Compound & Case & Method & Remark & Result \\
\hline
the CsCl-type RhAl(110) / 7 atomic planes of N-terminated rock-salt TaN(111) / CsCl-type RhAl(110) junction & listed from the bottom up, matched at 8:12:8 surface cells, strained by up to 2.9%, each crystal's close-packed rows turned from the last one's by 7° then 7° & LAK + Landauer transport & the same calculation in r2SCAN missed its lab check on sharp joins of pure metals; an idealized interface; a layer is distorted or partly rebuilt & RA product 54.1 fΩ m²; Landauer conductance divided by cross-sectional area 0.01765 ×10¹⁵ S/m² \\
bcc Mo(001)/C/bcc Mo(001) junction with 6.7 C atoms per nm² & lower layer first, close-packed rows parallel & PBEsol + Landauer transport & the same calculation in r2SCAN missed its lab check on sharp joins of pure metals; an idealized interface & RA product 0.906 fΩ m²; R̄ 53.6 %; Landauer conductance divided by cross-sectional area 0.5914 ×10¹⁵ S/m² \\
Σ97 (5 5 12)[1-10] symmetric tilt grain boundary in bcc Ta & - & PBEsol with spin–orbit coupling + Landauer transport & the same calculation in r2SCAN missed its lab check; may depend on the cell's size & RA product 0.624 fΩ m²; R̄ 52.5 %; Landauer conductance divided by cross-sectional area 0.8410 ×10¹⁵ S/m² \\